First-principles data

r2SCAN+rVV10 predicts that Cd3TeSe2 in I-4m2 has a bulk modulus of 50 GPa.